Computed values

1. CuGeF6 in P-1, -1.5% biaxial strain in the (001) plane: HSE06 hybrid DFT magnetization M 0.12 μ_B/atom
2. SrLiZn in P4/nmm: DFT (PBEsol) elastic constant C33 25.57 GPa, elastic constant C44 13.42 GPa, isotropic Poisson ratio (VRH) 0.325, longitudinal acoustic velocity (polycrystalline average) 3.247 km/s, transverse sound velocity vt of the polycrystalline aggregate 1.652 km/s, Debye temperature ΘD from the average sound velocity 185.0 K
3. TiTaCoAl5 in P4/mmm, on the lattice of TiTaNbAl5: WC magnetization M 0.30 μ_B/atom
4. GaAl2N2Sb in I-4m2: PET-OMat-S (machine-learned potential) (remark: without LO-TO splitting) highest optical phonon frequency at Γ 649 cm⁻¹
5. 2H-ScCuO2 in P63/mmc, +1.12% shear strain between [0001] and [11-20]: DFT (PBEsol) lowest Γ-point phonon frequency excluding acoustic modes (imaginary reported as negative) 50.96 cm⁻¹
6. K2TiCl2I4 in C2/m, on the lattice of K2HfCl2I4: HSE06 hybrid DFT calculated electronic band gap 1.86 eV
7. BaCd2O3 in Immm: WC mean atomic volume 15.9 A^3/atom
8. LaTaNi2Ge2 in P-3m1: DFT (PBEsol) (remark: without LO-TO splitting) highest optical phonon frequency at Γ 255 cm⁻¹
9. Te5Se3O18 in R3: DFT-LDA hole effective mass (harmonic mean over directions) 3.302 m_e
10. MgZn4S3Te2 in Cm: r2SCAN meta-GGA mean atomic volume 23.6 A^3/atom
11. Y2La2O in P4/mmm: DFT (PBEsol) mean atomic volume 24.6 A^3/atom
12. Cs2Na3AgF6 in C2: PBEsol+D3(BJ) calculated direct gap Eg,dir 2.691 eV
13. CdZnSeTe in P3m1, -4.5% biaxial strain in the (0001) plane: PET-MAD-S 1.6 (machine-learned potential) (remark: without LO-TO splitting) highest optical phonon frequency at Γ 232 cm⁻¹
14. ScNbMn2 in P4/mmm: DFT (PBEsol) (remark: without LO-TO splitting) highest optical phonon frequency at Γ 257 cm⁻¹
15. Cs2H4AsP in Imm2: DFT (PBEsol) longitudinal acoustic velocity (polycrystalline average) 2.595 km/s, transverse sound velocity vt of the polycrystalline aggregate 1.540 km/s, Debye temperature ΘD from the average sound velocity 182.8 K
16. L12 Pt3Ag in Pm-3m, +0.8% biaxial strain in the (001) plane: HSE06 hybrid DFT (remark: doubtful) average DOS within approximately ±0.2 eV of the Fermi level 0.643 states/eV per atom